Q: What does GW (G0W0 from r2SCAN) give for MgS (space group P3m1, no. 156)?
A: The computed energy band gap is 5.31 eV.

Q: What does r2SCAN meta-GGA give for LaHgGa (space group P6$_3$/mmc, no. 194) (on the lattice of LaZnGa)?
A: The computed energy band gap is 0.00 eV.

Q: What does HSE06 hybrid DFT give for In$_2$SnSe (space group Pmn2$_1$, no. 31)?
A: The computed energy band gap is 0.00 eV.

Q: What does TPSS give for Nb$_8$AlCr$_3$Mo$_4$ (space group Pm$\bar{3}$m, no. 221) (on the lattice of Nb8Ta3AlMo4)?
A: The computed energy band gap is 0.00 eV.